Computed values

When Mo4S3SeTe4 in P3m1 (-0.8% biaxial strain in the (0001) plane) is calculated with r2SCAN+rVV10, the E(ε) − E(0) is 1.861 meV atom⁻¹ and the avg. in-plane stress (+ = tension) is -1.724 GPa.
We ran PET-OMat-S (machine-learned potential) on Nb2CuCS2 in P3m1 (-0.5% biaxial strain in the (11-20) plane) and found that its E(ε) − E(0) is 0.686 meV atom⁻¹ and its avg. in-plane stress (+ = tension) is -1.438 GPa.
When 10H-SiC in P3m1 (-1% uniaxial strain along [0001]) is calculated with Tersoff (force field), the E(ε) − E(0) is 1.735 meV atom⁻¹ and the stress along the uniaxial loading direction (positive for tension) is -5.387 GPa.
We ran CHGNet 0.3.0 (machine-learned potential) on Cr2Mn in Cmcm, No. 63 ((010) in-plane biaxial strain of +0.8%) and found that its E(ε) − E(0) is 0.521 meV atom⁻¹ and its avg. in-plane stress (+ = tension) is 0.817 GPa.